DFT results

## Sb2S5 (Fdd2)
TM results
remark: doubtful: it relaxed to a cell whose proportions differ from the given one's by over 8%
mean atomic volume: 35.4 A^3/atom

## ScNaTe2 (P-421m, No. 113)
r2SCAN results
lowest zone-centre optic mode frequency (negative when imaginary): -61.46 cm^-1